Calculated properties

DFT-PBEsol run on CsI4 (P21/c), (001) slab, 15.3 Å thick layer finished: calculated band gap = 1.76 eV
GW (G0W0@HSE06) run on Cu2GaBSeS3 (Cc) finished: calculated band gap = 0.81 eV
DFT-PBEsol run on Nb2PtAl3 (P63/mmc), (10-10) slab, 13.5 Å thick layer finished: calculated band gap = 0.00 eV
BLYP run on Ti2NbCN2 (I4mm), (100) surface, 7.6 Å film finished: calculated band gap = 0.00 eV
HSEsol run on In2AsPS6 (Imm2) finished: calculated band gap = 1.96 eV
HSE03 run on InHBr (C2/m), (001) slab, 8.9 Å thick layer finished: calculated band gap = 3.03 eV
DFT-HSE06 run on SnSi3CGe3 (Amm2), (010) slab, 8.2 Å thick layer finished: calculated band gap = 0.00 eV
DFT-HSE06 run on CaLa2Zn (P4mm), (110) slab, 12.9 Å thick layer finished: calculated band gap = 0.00 eV
r²SCAN+SOC run on MgPt5Ag2 (I4/mmm) finished: calculated band gap = 0.00 eV
DFT-HSE06 run on Mg4ZnGa, film, in (110) orientation,, ≈12 Å thick, Ga → Al substitution at the outermost Ga sites finished: calculated band gap = 0.00 eV
HSE12 run on AlB2-type yttrium diboride finished: calculated band gap = 0.00 eV [expt.: band gap = 0 eV (metallic, no gap)]
DFT (LDA) run on MgYAuAg, film, in (110) orientation,, ≈7 Å thick, Ag → Hg substitution at the outermost Ag sites finished: calculated band gap = 0.00 eV
DFT-PBEsol run on ordered Sr1.5Ca0.5Zn, film, in (110) orientation,, ≈8 Å thick, Ca → Ba substitution at the outermost Ca sites finished: calculated band gap = 0.00 eV
DFT (LDA) run on AuAsTe (Cm), (010) slab, 8.0 Å thick layer finished: calculated band gap = 0.00 eV
HSE06+D3(BJ) run on VSn2TaTe8 (P2/m) finished: calculated band gap = 0.00 eV
DFT-PBEsol run on Rh4Pd, film, in (001) orientation,, approximately 14 Å thick, {110} in cubic notation, with cobalt replacing the outermost rhodium finished: calculated band gap = 0.00 eV